Calculated properties

Within PBE0, Hg$_{4}$Sr$_{3}$ZnO$_{8}$ [R$\bar{3}$m] (remark: doubtful: it includes the strain energy of another functional's geometry) is found to have an energy of mixing from HgZnO2 and HgSrO2 in the R-3m structure of 58.65 meV/atom.